K₃FrI₄ [Cmmm]
functional: r2SCAN+D3(BJ)-ATM
remark: without LO-TO splitting
highest-frequency Γ mode without LO–TO splitting: 123 1/cm

BiSn₃Al₂Au₄Sb₂ [I-42m], lattice fixed to that of Au₄In₂Sn₃BiSb₂
functional: r²SCAN
remark: without LO-TO splitting
highest-frequency Γ mode without LO–TO splitting: 189 1/cm

Ni₂Te [Cmcm], +0.5% isotropic strain within the (010) plane
functional: rVV10
remark: without LO-TO splitting
highest-frequency Γ mode without LO–TO splitting: 253 1/cm

solid hydrogen peroxide (HO), +2.4% isotropic strain within the (110) plane
functional: r2SCAN+D3(BJ)
remark: without LO-TO splitting
highest-frequency Γ mode without LO–TO splitting: 3377 1/cm

InAgZr₂ [Cmmm]
functional: GGA-PBEsol
remark: without LO-TO splitting
highest-frequency Γ mode without LO–TO splitting: 223 1/cm

ZrInCsF₆ [C2]
functional: PET-MAD-S 1.6 (machine-learned potential)
remark: without LO-TO splitting
highest-frequency Γ mode without LO–TO splitting: 564 1/cm

ZnCuAgSiSe₄ [I-4], ε_biax = +1% in the (100) plane, all other strains zero
functional: r²SCAN
remark: without LO-TO splitting
highest-frequency Γ mode without LO–TO splitting: 392 1/cm

AlBiF₆ [R-3], external pressure of 4 GPa
functional: PET-MAD-S 1.6 (machine-learned potential)
remark: without LO-TO splitting
highest-frequency Γ mode without LO–TO splitting: 581 1/cm

K2TaNbO6 [Cm]
functional: GGA-PBEsol
remark: without LO-TO splitting
highest-frequency Γ mode without LO–TO splitting: 822 1/cm

NaNO₂ [Imm2]
functional: PBEsol+D3
remark: without LO-TO splitting
highest-frequency Γ mode without LO–TO splitting: 1321 1/cm
measured: highest zone-centre phonon = 1320 cm⁻¹ (ferroelectric, 298 K, nu1 internal mode, A1; only TO frequencies listed)

AuNi₂Pt₃ [P4/mmm]
functional: PET-OMat-S (machine-learned potential)
remark: without LO-TO splitting
highest-frequency Γ mode without LO–TO splitting: 234 1/cm

ordered CdBr₁.₅Cl₁.₅ [C2], external pressure of 1.5 GPa
functional: GGA-PBEsol
remark: without LO-TO splitting
highest-frequency Γ mode without LO–TO splitting: 265 1/cm